DFT results

HISS gives the molecular H2 interstitial defect in amorphous InGaO (In/Ga = 1/1) (Fermi energy at the conduction band edge, relative to gaseous H2) (remark: a learned potential made the glass; not checked against measurements) a site-to-site standard deviation of the formation energy E_f of undissociated H2 beside voids (charge 0) of 0.19 eV.
transition-state theory on optB88-vdW//r2SCAN+rVV10 gives the reaction Ru(dmbd)(CO)3 → C9H9O3Ru* + H* (by C-H scission; Ru(dmbd)(CO)3 = tricarbonyl(2,3-dimethylbutadiene)ruthenium) at a full inhibitor layer of acetylacetone (enol) (bound by Hacac → C5H7O2* + ½ H2; 2.5 per nm²) on clean (0001) facet of Ru (A = 1.57 nm², P = 10 Pa) (remark: not checked against measurements; a product has no bond to the surface, and might desorb; an unconfirmed saddle; its electronic state is in doubt; with estimated vibrations) a decadic logarithm of the reverse reaction rate constant, k in s⁻¹, at 250 °C of 5.8.
HSE06 (partly with r2SCAN force constants) + T-matrix and Boltzmann transport gives phosphorus on the oxygen site in rhombohedral indium gallium zinc oxide in R3m (ordered cell, site: O (nearest neighbors 3 Ga, 1 Zn), charge state: -1, defect conc.: 1e20 cm^-3, carrier scattering excluded, directional avg.) (remark: the same calculation in r2SCAN missed its lab check on dopants that give free carriers; the defect's scattering is probably a little low; the real, disordered material conducts heat much less well) a κ_lat at 300 K with the defect modeled as a pure force-constant perturbation of 16.8 W/(m·K).
binary-encounter-Bethe (BEB) theory on Hartree-Fock orbitals with an ωB97M-V threshold gives gaseous Al(OiPr)2 (name: diisopropoxoaluminium) (remark: not checked against measurements) a ⟨σ_ion v⟩ for Maxwellian electrons at kT_e = 2 eV of 5.7e-16 m³/s, a ⟨σ_ion v⟩ for Maxwellian electrons at kT_e = 3 eV of 4e-15 m³/s, a ⟨σ_ion v⟩ for Maxwellian electrons at kT_e = 5 eV of 2.5e-14 m³/s and a ⟨σ_ion v⟩ for Maxwellian electrons at kT_e = 10 eV of 1.4e-13 m³/s.
HSE06 on r2SCAN geometries predicts that an Cu atom inserted into amorphous ZrO2 (EF = Eg/2 above the VBM) (remark: not checked against measurements; a learned potential made the glass) has a stable charge state q of 1 e.
r2SCAN + T-matrix and Boltzmann transport predicts that lithium on the indium site in bixbyite indium oxide in Ia-3 (indium site of C2 point symmetry, charge q = -2, scattering from mobile carriers omitted, [defect] = 1 × 10²⁶ m⁻³) (remark: this method missed its lab check on dopants that give free carriers; the defect's scattering is probably a little low; the change in the bonds probably reaches beyond the atoms calculated; rough, as an atom is too loosely held to be harmonic) has a κ_lat at 300 K with the defect modeled as a pure force-constant perturbation of 8.58 W/(m·K).
r2SCAN+rVV10 gives Bi adatom on suspended graphene with a 5-7 tilt grain boundary (misorientation angle 21.8°) (remark: not checked against measurements; assumes that the spin changes freely) an energy barrier for passing through the monolayer from the landing site of 10.43 eV.
DFT-HSE06 gives niobium on the silicon site in alpha-quartz silica (ground-state structure at each charge state q) (remark: not checked against measurements) a relaxation volume for q = +1, EF at the VBM of 13.5 Å^3, a relaxation volume of the defect with charge +1, electron chemical potential at the CBM of 30.3 Å^3, a slope of defect formation energy vs. (001) biaxial tensile strain, charge state +1, Fermi level at VBM of -44 meV/%, a lowest slope of formation energy vs. tensile strain among defect orientations, uniaxial stress along [100], charge +1, Fermi level at the valence band maximum of -37 meV/% and a formation energy change per unit tensile strain under [100] uniaxial stress, highest value over orientations, q = +1, EF at the valence band maximum of 11 meV/%.
ωB97X-D3(BJ) predicts that gaseous WCl2Br3⁺ (singlet, cation of: tribromodichlorotungsten) has a net Hirshfeld charge on the W atom of 0.56 e, a Hirshfeld charge per Cl atom of 0.02 e and a Hirshfeld charge per Br atom of 0.14 e.
RPBE//rev-vdW-DF2 gives Ta(CH3)3(NH3)Cl2* dissociation into Ta(CH3)2(NH3)Cl2* + CH3* on the nitrogen-terminated (10-11) surface of ε-TaN (remark: the barrier may be far too high, as the path may not begin at the reactant's lowest pose) an Ea from the adsorbed reactant of 0.58 eV.
r2SCAN+rVV10 predicts that EtSH adsorbed on bare β-Mo2N(001) (coverage 0.69 per nm², intact) (remark: the surface is metastable, as it has a lower form; at best metastable, as a reacted form is lower in r2SCAN+rVV10) has a shortest bond from adsorbate S to surface Mo of 2.52 angstrom, a maximum change in S–C bond length upon adsorption of 0.021 angstrom and a maximum change in C–H bond length upon adsorption of 0.017 angstrom.
HSE06 (relaxed in HSE06) predicts that N_O in a-Ga2O3 (Ga–O bond distances of 1.86, 1.86 and 1.91 Å at this oxygen site before the defect is introduced) (remark: a learned potential made the glass; not checked against measurements, and a related check on crystals missed; one site in one model; includes a lasting rearrangement of the glass) has an effective correlation energy U of -1.29 eV.